Simulation summary

* YAuO₂ in P6₃/mmc: r2SCAN magnetization M 0.00 μB/atom
* In₆MoO₁₂ in R-3: r2SCAN magnetization M 0.00 μB/atom
* Ba₄Ti₃O₁₀ in I4/mmm: r2SCAN magnetization M 0.00 μB/atom
* Ba3TaNb4O15 in P4/mbm: r2SCAN magnetization M 0.00 μB/atom
* Fe₆Ga in C2/m: r2SCAN magnetization M 2.18 μB/atom
* Ti2Mo in I4/mmm: r2SCAN (remark: the magnetic order is undecided) magnetization M 0.29 μB/atom
* Sr₂Pt₃ZnSi₄ in P-4m2: r²SCAN+rVV10 magnetization M 0.00 μB/atom
* grumiplucite (Bi₂HgS₄) in C2/m: r²SCAN+rVV10 magnetization M 0.00 μB/atom
* Ca₃In₂O₆ in Pbam: r2SCAN magnetization M 0.00 μB/atom
* TbTiO₃F in P2₁/c: HSEsol (remark: 4f moments left out) magnetization M 0.00 μB/atom
* BaCu2GeSe4 in P3121: r²SCAN+rVV10 magnetization M 0.00 μB/atom
* CdIn₄As₄Se in Cm: r²SCAN+rVV10 magnetization M 0.00 μB/atom